Task: estimate the transition-state theory on CCSD(T)//PBE0-D3(BJ) result for the gas-phase reaction Hf(iBu)Cl3 → HfHCl3 + Me2C=CH2 (remark: not checked against measurements; the saddle lies below the separated products).
Answer: lg(k∞/s⁻¹) at T = 200 °C 0.8, lg(k∞/s⁻¹) at T = 300 °C 3.0 and lg(k∞/s⁻¹) at T = 400 °C 4.6

Q: What does transition-state theory on PBE0-D3(BJ) give for the gas-phase reaction Sc(iPr)3 → ScH(iPr)2 + propene (remark: not checked against measurements; the saddle lies below the separated products)?
A: The lg(k∞/s⁻¹) at T = 200 °C is 4.8, the lg(k∞/s⁻¹) at T = 300 °C is 6.2 and the lg(k∞/s⁻¹) at T = 400 °C is 7.2.

Q: What does transition-state theory on ωB97M(2)//PBE0-D3(BJ) give for the gas-phase reaction Si(OMe)3(OEt) → SiH(OMe)3 + MeCHO (remark: not checked against measurements)?
A: The lg(k∞/s⁻¹) at T = 200 °C is -21.4, the lg(k∞/s⁻¹) at T = 300 °C is -15.4 and the lg(k∞/s⁻¹) at T = 400 °C is -11.1.

Q: What does transition-state theory on PBE0-D3(BJ) give for the gas-phase reaction BiH2(OEt) → BiH2(OH) + C2H4 (remark: not checked against measurements)?
A: The lg(k∞/s⁻¹) at T = 200 °C is -12.5, the lg(k∞/s⁻¹) at T = 300 °C is -7.9 and the lg(k∞/s⁻¹) at T = 400 °C is -4.7.

Q: What does transition-state theory on CCSD(T)//PBE0-D3(BJ) give for the gas-phase reaction In(vinyl)3 → InH(vinyl)2 + C2H2 (remark: not checked against measurements)?
A: The lg(k∞/s⁻¹) at T = 200 °C is -10.7, the lg(k∞/s⁻¹) at T = 300 °C is -6.2 and the lg(k∞/s⁻¹) at T = 400 °C is -3.1.

Q: What does transition-state theory on PBE0-D3(BJ) give for the gas-phase reaction Al(NHMe)3 → AlH(NHMe)2 + HN=CH2 (remark: not checked against measurements; the saddle lies below the separated products)?
A: The lg(k∞/s⁻¹) at T = 200 °C is -7.7, the lg(k∞/s⁻¹) at T = 300 °C is -4.1 and the lg(k∞/s⁻¹) at T = 400 °C is -1.5.

Q: What does transition-state theory on r2SCAN-D4//PBE0-D3(BJ) give for the gas-phase reaction Sn(OEt)2 → SnH(OEt) + MeCHO (remark: not checked against measurements; the saddle lies below the separated products)?
A: The lg(k∞/s⁻¹) at T = 200 °C is 0.4, the lg(k∞/s⁻¹) at T = 300 °C is 2.7 and the lg(k∞/s⁻¹) at T = 400 °C is 4.3.

Task: estimate the transition-state theory on PBE0-D3(BJ) result for the gas-phase reaction TiCl3(O2CH) → TiHCl3 + CO2 (remark: not checked against measurements).
Answer: lg(k∞/s⁻¹) at T = 200 °C -3.3, lg(k∞/s⁻¹) at T = 300 °C -0.4 and lg(k∞/s⁻¹) at T = 400 °C 1.7

Task: estimate the transition-state theory on ωB97M-V//PBE0-D3(BJ) result for the gas-phase reaction ZnCl(NMe2) → ZnHCl + MeN=CH2 (remark: not checked against measurements).
Answer: lg(k∞/s⁻¹) at T = 200 °C -7.0, lg(k∞/s⁻¹) at T = 300 °C -3.3 and lg(k∞/s⁻¹) at T = 400 °C -0.8

Task: estimate the transition-state theory on CCSD(T)//PBE0-D3(BJ) result for the gas-phase reaction Hf(NHtBu)(NMe2)3 → Hf(NH2)(NMe2)3 + Me2C=CH2 (remark: not checked against measurements).
Answer: lg(k∞/s⁻¹) at T = 200 °C -19.4, lg(k∞/s⁻¹) at T = 300 °C -13.7 and lg(k∞/s⁻¹) at T = 400 °C -9.7

Task: estimate the transition-state theory on PBE0-D3(BJ) result for the gas-phase reaction CoHCl → Co + HCl (remark: not checked against measurements).
Answer: lg(k∞/s⁻¹) at T = 200 °C -8.8, lg(k∞/s⁻¹) at T = 300 °C -4.9 and lg(k∞/s⁻¹) at T = 400 °C -2.2

Task: estimate the transition-state theory on CCSD(T)//PBE0-D3(BJ) result for the gas-phase reaction Zr(NMe2)4 → ZrH(NMe2)3 + MeN=CH2 (remark: not checked against measurements; the saddle lies below the separated products).
Answer: lg(k∞/s⁻¹) at T = 200 °C -5.7, lg(k∞/s⁻¹) at T = 300 °C -2.4 and lg(k∞/s⁻¹) at T = 400 °C -0.1

Task: estimate the transition-state theory on CCSD(T)//PBE0-D3(BJ) result for the gas-phase reaction ZnCl(NEt2) → ZnCl(NHEt) + C2H4 (remark: not checked against measurements).
Answer: lg(k∞/s⁻¹) at T = 200 °C -16.9, lg(k∞/s⁻¹) at T = 300 °C -11.5 and lg(k∞/s⁻¹) at T = 400 °C -7.8

Task: estimate the transition-state theory on ωB97M(2)//PBE0-D3(BJ) result for the gas-phase reaction TiCp2(OiPr)2 → TiCp2(OH)(OiPr) + propene (remark: not checked against measurements).
Answer: lg(k∞/s⁻¹) at T = 200 °C -14.8, lg(k∞/s⁻¹) at T = 300 °C -9.8 and lg(k∞/s⁻¹) at T = 400 °C -6.3

Task: estimate the transition-state theory on PBE0-D3(BJ) result for the gas-phase reaction PH2(NEtMe) → PH3 + MeN=CHMe (remark: not checked against measurements).
Answer: lg(k∞/s⁻¹) at T = 200 °C -22.5, lg(k∞/s⁻¹) at T = 300 °C -16.3 and lg(k∞/s⁻¹) at T = 400 °C -11.8

Q: What does transition-state theory on ωB97M(2)//PBE0-D3(BJ) give for the gas-phase reaction SiH3(NCO) → SiH2 + HNCO (remark: not checked against measurements)?
A: The lg(k∞/s⁻¹) at T = 200 °C is -23.9, the lg(k∞/s⁻¹) at T = 300 °C is -17.3 and the lg(k∞/s⁻¹) at T = 400 °C is -12.6.

Task: estimate the transition-state theory on PBE0-D3(BJ) result for the gas-phase reaction GaH2(NEtMe) → GaH + HNEtMe (remark: not checked against measurements).
Answer: lg(k∞/s⁻¹) at T = 200 °C -13.2, lg(k∞/s⁻¹) at T = 300 °C -8.6 and lg(k∞/s⁻¹) at T = 400 °C -5.3

Q: What does transition-state theory on PBE0-D3(BJ) give for the gas-phase reaction TeH(vinyl) → TeH2 + C2H2 (remark: not checked against measurements)?
A: The lg(k∞/s⁻¹) at T = 200 °C is -12.9, the lg(k∞/s⁻¹) at T = 300 °C is -8.0 and the lg(k∞/s⁻¹) at T = 400 °C is -4.6.

Q: What does transition-state theory on ωB97M(2)//PBE0-D3(BJ) give for the gas-phase reaction Si(OiPr)4 → SiH(OiPr)3 + Me2CO (remark: not checked against measurements)?
A: The lg(k∞/s⁻¹) at T = 200 °C is -20.0, the lg(k∞/s⁻¹) at T = 300 °C is -14.1 and the lg(k∞/s⁻¹) at T = 400 °C is -9.9.

Task: estimate the transition-state theory on r2SCAN-D4//PBE0-D3(BJ) result for the gas-phase reaction TeH(iPr) → Te + C3H8 (remark: not checked against measurements; the products need a change of spin).
Answer: lg(k∞/s⁻¹) at T = 200 °C -3.7, lg(k∞/s⁻¹) at T = 300 °C -0.8 and lg(k∞/s⁻¹) at T = 400 °C 1.3

Q: What does transition-state theory on PBE0-D3(BJ) give for the gas-phase reaction ZnH(OSiMe3) → Zn + SiMe3(OH) (remark: not checked against measurements)?
A: The lg(k∞/s⁻¹) at T = 200 °C is -16.8, the lg(k∞/s⁻¹) at T = 300 °C is -11.5 and the lg(k∞/s⁻¹) at T = 400 °C is -7.7.

Q: What does transition-state theory on ωB97M(2)//PBE0-D3(BJ) give for the gas-phase reaction SnH3(OMe) → SnH2 + MeOH (remark: not checked against measurements)?
A: The lg(k∞/s⁻¹) at T = 200 °C is -8.7, the lg(k∞/s⁻¹) at T = 300 °C is -4.8 and the lg(k∞/s⁻¹) at T = 400 °C is -2.1.

Q: What does transition-state theory on r2SCAN-D4//PBE0-D3(BJ) give for the gas-phase reaction TaCl4(NMe2) → TaHCl4 + MeN=CH2 (remark: not checked against measurements; the saddle lies below the separated products)?
A: The lg(k∞/s⁻¹) at T = 200 °C is -7.5, the lg(k∞/s⁻¹) at T = 300 °C is -3.9 and the lg(k∞/s⁻¹) at T = 400 °C is -1.4.

Q: What does transition-state theory on CCSD(T)//PBE0-D3(BJ) give for the gas-phase reaction ZrCl3(OEt) → ZrHCl3 + MeCHO (remark: not checked against measurements; the saddle lies below the separated products)?
A: The lg(k∞/s⁻¹) at T = 200 °C is -11.6, the lg(k∞/s⁻¹) at T = 300 °C is -6.7 and the lg(k∞/s⁻¹) at T = 400 °C is -3.6.